DFT results

Formula & System & Method & Remark & log₁₀ of the equilibrium fractional surface coverage of the undissociated molecule at 250 °C, reactions excluded \\
\hline
amorphous Ta2O5 with 4.7 OH/nm² & bis(ethylcyclopentadienyl)ruthenium adsorbed on a full inhibitor layer of ethanol (bound by EtOH + OH* → C2H5O* + H2O; 4.7 per nm²), 1.27 nm² cell, gas at 10 Pa & transition-state theory on HSE06-D3(BJ)//r2SCAN+rVV10 & not checked against measurements; one patch of a glass that a learned potential made; the slab has a lower form; with estimated vibrations & -8.5 \\
bare Ru(0001) & tetrakis(tert-butoxo)hafnium adsorbed on a full inhibitor layer of (dimethylamino)trimethylsilane (bound by SiMe3(NMe2) → SiC5H14N* + ½ H2; 1.9 per nm²), less one molecule per cell,, 1.57 nm² cell, gas at 10 Pa & transition-state theory on r2SCAN+rVV10 & not checked against measurements; the inhibitors move aside, over an unknown barrier; with estimated vibrations & -6.0 \\